Calculated properties

- Li2TcRu2Ir3 (P-6m2): a learned potential, on a structure that the potential relaxed and DFT didn't volume of the MLFF-optimized structure without DFT optimization 13.58 A^3/atom, energy of formation ΔE_f from a machine-learned interatomic potential at the geometry optimized with that potential rather than DFT -0.078 eV atom⁻¹, MLIP energy above competing phases (MLIP-relaxed structure, no DFT relaxation) 91 meV/atom
- scandium palladium hydride ScPd3H2 (No. 139): a learned potential, on a structure that the potential relaxed and DFT didn't volume of the MLFF-optimized structure without DFT optimization 11.13 A^3/atom, energy of formation ΔE_f from a machine-learned interatomic potential at the geometry optimized with that potential rather than DFT -0.591 eV atom⁻¹, MLIP energy above competing phases (MLIP-relaxed structure, no DFT relaxation) 47 meV/atom
- yttrium titanium oxide Y2Ti3O9 (No. 9): a learned potential, on a structure that the potential relaxed and DFT didn't volume of the MLFF-optimized structure without DFT optimization 11.85 A^3/atom, energy of formation ΔE_f from a machine-learned interatomic potential at the geometry optimized with that potential rather than DFT -3.563 eV atom⁻¹, MLIP energy above competing phases (MLIP-relaxed structure, no DFT relaxation) 31 meV/atom
- strontium aluminum sulfide SrAl4S7 (No. 173): a learned potential, on a structure that the potential relaxed and DFT didn't volume of the MLFF-optimized structure without DFT optimization 22.06 A^3/atom, energy of formation ΔE_f from a machine-learned interatomic potential at the geometry optimized with that potential rather than DFT -1.491 eV atom⁻¹, MLIP energy above competing phases (MLIP-relaxed structure, no DFT relaxation) 85 meV/atom